## Hf$_4$ZrSnN$_8$ in #38
WC results
remark: doubtful: it includes the strain energy of another functional's geometry
E$_{mix}$ (ref. Hf$_2$ZrN$_4$ and Hf$_2$SnN$_4$, both Cmcm): -7.132 meV atom⁻¹